Simulation summary

- NbMo3Se6Te2 [P3m1], neutral Mo-on-Se antisite (site 4 of 6), 36-atom cell: r2SCAN+rVV10 (remark: doubtful: the cells may differ in a second way, such as a distortion that only some of them made, so their differences needn't come from the stated change) electronic DOS in a window of about ±0.4 eV centered on the Fermi energy 0.192 states/eV per atom